Formula & Symmetry & System & Functional & E_form [eV per atom] \\
\hline
Al6AsN3P2 & #156 & - & PBEsol & -0.67 \\
MoTe2 & - & sheet & PBE & -0.28 \\
hafnium titanium oxide (HfTi3O8) & #21 & - & SevenNet-0 (machine-learned potential) & -3.20 \\
Si4GeSn3 & Cm & - & PBEsol & 0.17 \\